First-principles data

compound & space group & functional & remark & formation energy from the elements [eV/atom] \\
\hline
Mg8Ag6Sn & R-3, No. 148 & HSE06 & doubtful: it includes the strain energy of another functional's geometry & -0.12 \\